First-principles data

## RbBrF6 (#166), -1.5% biaxial strain in the (10-10) plane
r2SCAN meta-GGA results
energy relative to the unstrained structure: 0.898 meV/atom
average in-plane stress (tensile positive): -0.610 GPa